Formula	Space group	Case	Functional	Remark	Result
BaRh2Si2	P21/c	(0 1 0)-oriented surface, 10.0 Å film	r2SCAN	-	nearest-neighbor distance averaged over all atoms 2.494 Å; extent of the slab's atomic coordinates along the surface normal 8.824 Å; shortest interatomic contact 2.250 Å
PdAuSnSb	P3m1	(11-20)-oriented surface, 8.4 Å film	r2SCAN	-	nearest-neighbor distance averaged over all atoms 2.695 Å; extent of the slab's atomic coordinates along the surface normal 6.517 Å; shortest interatomic contact 2.636 Å
Ba2TlPCl2	P-6m2	(11-20)-oriented surface, 4.4 Å film	r2SCAN	-	nearest-neighbor distance averaged over all atoms 3.013 Å; extent of the slab's atomic coordinates along the surface normal 2.429 Å; shortest interatomic contact 2.997 Å
Pb2SeTe	Pmmn	(100) surface, 17.7 Å film	HSE06	-	nearest-neighbor distance averaged over all atoms 2.947 Å; extent of the slab's atomic coordinates along the surface normal 16.10 Å; shortest interatomic contact 2.854 Å
HfSe	I41md	(1 0 0)-oriented surface, 5.3 Å film	r2SCAN	-	nearest-neighbor distance averaged over all atoms 2.646 Å; extent of the slab's atomic coordinates along the surface normal 3.785 Å; shortest interatomic contact 2.520 Å
tetragonal yttrium dicarbide	I4/mmm	(0 0 1)-oriented surface, 6.1 Å film	r2SCAN	-	nearest-neighbor distance averaged over all atoms 1.643 Å; extent of the slab's atomic coordinates along the surface normal 4.327 Å; shortest interatomic contact 1.293 Å
YPd2Ga	Pnma	(1 0 0)-oriented surface, 10.9 Å film	r2SCAN	-	nearest-neighbor distance averaged over all atoms 2.621 Å; extent of the slab's atomic coordinates along the surface normal 9.753 Å; shortest interatomic contact 2.484 Å
ZrAuZn2	-	slab cut parallel to the (110) plane, about 9 Å thick, with Ga for the outermost Zn	PBEsol	-	nearest-neighbor distance averaged over all atoms 2.735 Å; out-of-plane distance between the outermost atoms 7.485 Å; substituent–host NN distance in the slab 2.752 Å
CaAuCuGe2	I-4m2	(1 0 0)-oriented surface, 8.5 Å film	r2SCAN	-	nearest-neighbor distance averaged over all atoms 2.578 Å; extent of the slab's atomic coordinates along the surface normal 7.422 Å; shortest interatomic contact 2.423 Å
Ti5Ta	P-62m	(10-10) surface, 13.0 Å film	PBEsol	-	nearest-neighbor distance averaged over all atoms 2.775 Å; extent of the slab's atomic coordinates along the surface normal 11.63 Å; shortest interatomic contact 2.672 Å
Mg4Pt2PdAu	R-3m	(10-10) surface, 6.5 Å film	r2SCAN	-	nearest-neighbor distance averaged over all atoms 2.644 Å; extent of the slab's atomic coordinates along the surface normal 5.239 Å; shortest interatomic contact 2.503 Å
YNiGe2	Cmcm	(100) surface, 6.1 Å film	r2SCAN	-	nearest-neighbor distance averaged over all atoms 2.475 Å; extent of the slab's atomic coordinates along the surface normal 4.588 Å; shortest interatomic contact 2.281 Å
ScTaRuFe	F-43m	(1 1 0)-oriented surface, 8.7 Å film	PBEsol	-	nearest-neighbor distance averaged over all atoms 2.547 Å; extent of the slab's atomic coordinates along the surface normal 7.090 Å; shortest interatomic contact 2.481 Å
Pb2SnS3	Immm	(100) surface, 6.2 Å film	r2SCAN	-	nearest-neighbor distance averaged over all atoms 2.755 Å; extent of the slab's atomic coordinates along the surface normal 4.097 Å; shortest interatomic contact 2.564 Å
SnGe3Se3Te	Cm	(0 1 0)-oriented surface, 8.1 Å film	r2SCAN	-	nearest-neighbor distance averaged over all atoms 2.582 Å; extent of the slab's atomic coordinates along the surface normal 6.209 Å; shortest interatomic contact 2.404 Å
RuPdGa2	Fm-3m	(110) surface, 8.5 Å film	r2SCAN	-	nearest-neighbor distance averaged over all atoms 2.559 Å; extent of the slab's atomic coordinates along the surface normal 6.679 Å; shortest interatomic contact 2.505 Å
V2MnRu3	P4/mmm	(1 1 0)-oriented surface, 8.5 Å film	PBEsol	not the ground state	nearest-neighbor distance averaged over all atoms 2.473 Å; extent of the slab's atomic coordinates along the surface normal 6.586 Å; shortest interatomic contact 2.355 Å
Y8IrZn2	C2/m	(1 1 0)-oriented surface, 9.6 Å film	r2SCAN	-	nearest-neighbor distance averaged over all atoms 2.836 Å; extent of the slab's atomic coordinates along the surface normal 9.184 Å; shortest interatomic contact 2.703 Å
HfW2RuO8	Cmm2	(0 1 0)-oriented surface, 10.3 Å film	r2SCAN	-	nearest-neighbor distance averaged over all atoms 1.935 Å; extent of the slab's atomic coordinates along the surface normal 9.428 Å; shortest interatomic contact 1.813 Å
cesium tribromide	Pnma	(0 1 0)-oriented surface, 13.1 Å film	HSE06	-	nearest-neighbor distance averaged over all atoms 2.807 Å; extent of the slab's atomic coordinates along the surface normal 10.49 Å; shortest interatomic contact 2.458 Å
ordered GaP0.2As0.8	Imm2	(1 0 0)-oriented surface, 6.0 Å film	r2SCAN	-	nearest-neighbor distance averaged over all atoms 2.403 Å; extent of the slab's atomic coordinates along the surface normal 4.495 Å; shortest interatomic contact 2.323 Å
NbMnFeAl	F-43m	(1 1 0)-oriented surface, 4.2 Å film	PBEsol	-	nearest-neighbor distance averaged over all atoms 2.425 Å; extent of the slab's atomic coordinates along the surface normal 2.458 Å; shortest interatomic contact 2.390 Å
Ba7Sb4O	C2/m	(0 1 0)-oriented surface, 8.5 Å film	HSE06	-	nearest-neighbor distance averaged over all atoms 3.068 Å; extent of the slab's atomic coordinates along the surface normal 5.908 Å; shortest interatomic contact 2.369 Å
ZrAu3	Pmmn	(100) surface, 12.0 Å film	r2SCAN	-	nearest-neighbor distance averaged over all atoms 2.836 Å; extent of the slab's atomic coordinates along the surface normal 9.822 Å; shortest interatomic contact 2.787 Å